Calculated properties

r²SCAN gives Ge8PtY4 (space group Pmm2, #25) a R(450 nm) of 49 %, a R(550 nm) of 51 %, a R(633 nm) of 50 % and a R(650 nm) of 50 %.
r²SCAN gives Pd3SnY4 (space group Pmm2, #25) a R(450 nm) of 44 %, a R(550 nm) of 49 %, a R(633 nm) of 52 % and a R(650 nm) of 54 %.
r²SCAN predicts that BGaRh3 (space group P63/mmc, #194) has a R(450 nm) of 50 %, a R(550 nm) of 59 %, a R(633 nm) of 62 % and a R(650 nm) of 62 %.
r²SCAN gives Sb2Si2Ti5 (space group Cmce, #64) a R(450 nm) of 44 %, a R(550 nm) of 43 %, a R(633 nm) of 46 % and a R(650 nm) of 47 %.
r²SCAN predicts that In2PtRh (space group P4/mmm, #123) has a R(450 nm) of 41 %, a R(550 nm) of 49 %, a R(633 nm) of 48 % and a R(650 nm) of 50 %.
r²SCAN gives Sr2MgAu2 (space group P4/mbm) a R(450 nm) of 64 %, a R(550 nm) of 68 %, a R(633 nm) of 67 % and a R(650 nm) of 67 %.
r²SCAN predicts that Zn2Ga2Bi (space group I4/mmm) has a R(450 nm) of 85 %, a R(550 nm) of 85 %, a R(633 nm) of 84 % and a R(650 nm) of 84 %.
r²SCAN predicts that GaMgZn3 (space group P21/m, #11) has a R(450 nm) of 79 %, a R(550 nm) of 76 %, a R(633 nm) of 74 % and a R(650 nm) of 74 %.
r²SCAN predicts that MoMnRhGe (space group F-43m) has a R(450 nm) of 52 %, a R(550 nm) of 56 %, a R(633 nm) of 54 % and a R(650 nm) of 54 %.
r²SCAN predicts that Cu2InPt5 (space group Pbam, #55) has a R(450 nm) of 61 %, a R(550 nm) of 67 %, a R(633 nm) of 69 % and a R(650 nm) of 69 %.
r²SCAN predicts that CoGe3Y (space group Cmmm, #65) has a R(450 nm) of 46 %, a R(550 nm) of 48 %, a R(633 nm) of 46 % and a R(650 nm) of 46 %.
r²SCAN predicts that Mg4PdSb (space group C2/c) has a R(450 nm) of 61 %, a R(550 nm) of 60 %, a R(633 nm) of 62 % and a R(650 nm) of 62 %.